{"formula": "orthorhombic BeSiN2", "sg": "Pna21", "xc": "DFT-HSE06", "formation energy [eV/atom]": -1.31}
{"formula": "Bi4 Ca3 Ni3", "sg": "No. 220", "xc": "r2SCAN+rVV10", "formation energy [eV/atom]": -0.42}
{"formula": "V2TcSi", "sg": "F-43m", "xc": "DFT-PBEsol", "formation energy [eV/atom]": -0.42}
{"formula": "B6 Hg1 Mg3 O13", "sg": "No. 36", "xc": "DFT-r2SCAN", "formation energy [eV/atom]": -2.53}
{"formula": "Cs1 Hf2 N5 Zr2", "sg": "No. 166", "xc": "r2SCAN+rVV10", "formation energy [eV/atom]": -1.73}
{"formula": "Fe1 Li1 O7 Sb2", "sg": "No. 52", "xc": "r2SCAN+U", "formation energy [eV/atom]": -1.79}
{"formula": "K7AsS2", "sg": "P63/mmc", "xc": "HSE06+D3", "formation energy [eV/atom]": -0.91}
{"formula": "Br2 O1 Pr2", "sg": "No. 115", "xc": "rev-vdW-DF2", "formation energy [eV/atom]": -2.33}
{"formula": "Ag1 N6 W4", "sg": "No. 25", "xc": "DFT-r2SCAN", "formation energy [eV/atom]": -0.27}
{"formula": "Ba1 Mg2 Pt1", "sg": "No. 63", "xc": "r2SCAN+rVV10", "formation energy [eV/atom]": -0.59}
{"formula": "Ni2FeSbO6", "sg": "R3", "xc": "DFT-HSE06", "formation energy [eV/atom]": -1.54}
{"formula": "Cu2 O17 Ti8", "sg": "No. 2", "xc": "r2SCAN+U", "formation energy [eV/atom]": -2.91}
{"formula": "Sc6Ni16Si7", "sg": "Fm-3m", "xc": "DFT-r2SCAN", "formation energy [eV/atom]": -0.77}
{"formula": "In32 Nb1 Sn16 Te15", "sg": "No. 81", "xc": "r2SCAN+rVV10", "formation energy [eV/atom]": -0.11}
{"formula": "Ag8 La1 Te6", "sg": "No. 148", "xc": "r2SCAN+rVV10", "formation energy [eV/atom]": -0.35}
{"formula": "Mn1 Na1 O8 W2", "sg": "No. 2", "xc": "DFT-r2SCAN", "formation energy [eV/atom]": -2.29}
{"formula": "Rh2SnTe", "sg": "P21/m", "xc": "r2SCAN+rVV10", "formation energy [eV/atom]": -0.45}
{"formula": "Mo1 O40 Po1 Ta7 V7", "sg": "No. 8", "xc": "r2SCANh", "formation energy [eV/atom]": -2.66}
{"formula": "Re1 Se1 Te1", "sg": "No. 2", "xc": "r2SCAN+rVV10", "formation energy [eV/atom]": -0.24}
{"formula": "As1 Li1 Se1 Sr2", "sg": "No. 194", "xc": "r2SCAN+rVV10", "formation energy [eV/atom]": -1.68}
{"formula": "Mg8Be8PbSn15P32", "sg": "P-4", "xc": "r2SCANh", "formation energy [eV/atom]": -0.32}
{"formula": "Ba2 Cu1 Pt4 Sb3", "sg": "No. 5", "xc": "DFT-r2SCAN", "formation energy [eV/atom]": -0.81}
{"formula": "In1 La1 N2", "sg": "No. 122", "xc": "DFT-HSE06", "formation energy [eV/atom]": -0.56}
{"formula": "Ce1 N8 Ta1 Y5", "sg": "No. 71", "xc": "DFT-r2SCAN", "formation energy [eV/atom]": -1.74}